DFT results

Calculations on ordered TlGaS<sub>0.5</sub>Te<sub>1.5</sub> (Cmcm, No. 63) with PBE yield a ΔH<sub>f</sub> of -0.41 eV atom⁻¹.